Calculated properties

Formula & Space group & System & Theory & Largest shift of a host atom [Å] \\
\hline
ruthenium & Fm-3m & N_i^×, 27-atom host supercell & GGA-PBE & 0.103 \\
silver(II) oxide & P42/mmc & H_i^×, 32-atom host supercell & r²SCAN & 0.077 \\
ditungsten boride & I4/mcm & O_i^×, biaxially strained by -2% in the (001) plane, cell of 24 atoms & GGA-PBE & 0.142 \\
dhcp copper & - & O_i^×, 36-atom host supercell & GGA-PBEsol & 0.180 \\
GeSb2Se2Te2 & R3m & neutral H interstitial, 28-atom cell & rVV10 & 0.491 \\
Au7Cu & C2/m & O_i^×, 24-atom host supercell & GGA-PBE & 0.420 \\
Al4N3P & P-43m & Ar_i^×, 64-atom host supercell & r²SCAN & 2.752 \\
EuCoPdAl9 & P-6m2 & neutral Pd interstitial, 24-atom cell & GGA-PBEsol & 0.610 \\
InGa2AsSb2 & P3m1 & Sb_i^×, 24-atom host supercell & GGA-PBEsol & 2.122 \\
TlInP2S7 & C2 & In_i^×, 33-atom host supercell & GGA-PBE & 0.291 \\
LiSiNO & Pca21 & O_i^×, 32-atom host supercell & GGA-PBE & 0.436 \\
ordered Si0.5Ge0.5 & R3m & Si_i^×, +0.5% biaxial strain in the (0001) plane (cubic {111}), 32-atom supercell & GGA-PBEsol & 0.168 \\